DFT results

Calculations on NiHf11O24 (P-1) with DFT-r2SCAN yield a B0 of 223 GPa.